DFT results

At the r²SCAN level, an O atom (bonded to 1 In, 1 Ga and 2 Zn; 3.39 Å from the defect) at an O vacancy (charge 0; the missing O was bonded to 2 In and 1 Ga; nearest metals In at 1.5 Å, In at 2.0 Å, Ga at 2.9 Å, Ga at 3.2 Å and In at 3.2 Å) in low-density amorphous structure of InGaZnO4 at 5.53 grams per cubic centimetre (remark: not checked against measurements; a learned potential made the glass; with the core hole its sign may differ) shows an initial-state oxygen 1s core-electron binding energy minus its mean value in the film without defects of -0.15 eV and an initial-state oxygen 1s core-electron binding energy minus that of the same atom without the defect of -0.08 eV.

According to r²SCAN, an O atom (bonded to 3 In; 2.45 Å from the defect) at an O vacancy holding one H (charge -1; as H on metal; the missing O was bonded to 4 In; nearest metals In at 2.2 Å, In at 2.4 Å, In at 2.5 Å, In at 2.6 Å and In at 2.6 Å) in amorphous multicomponent oxide with In, Ga and Zn cations in a mole ratio of 10:1:1 (remark: not checked against measurements; a learned potential made the glass; it may ionize in a larger cell; metals trap two of the electrons, and in HSE06 such forms are almost never as stable as charge +1; without the cell's charged background, about 0.2 eV higher per unit of positive charge; with the core hole its sign may differ) has an initial-state oxygen 1s core-electron binding energy minus its mean value in the film without defects of -0.46 eV and an initial-state oxygen 1s core-electron binding energy minus that of the same atom without the defect of 0.16 eV.